First-principles data

| crystal | system | functional | remark | Ga 2p3/2 CLS relative to the substrate component [eV] |
|---|---|---|---|---|
| a-InGaZnO₄ (6.9 OH/nm²) | surface Ga atom (bonded to 3 O, and to C of the adsorbate; 1.9 Å below the adsorbate-free surface's top heavy atom) beside reacted AlMe3 (split into C2H6Al (on O) and CH3 (on Ga)), coverage 0.86 per nm² | HSE06 ΔSCF on r2SCAN+rVV10 geometries | its lab check passed, but had no case like this; one small patch, and a learned potential made the glass; the surface is metastable, as it has a lower form; other products may be lower | -0.14 |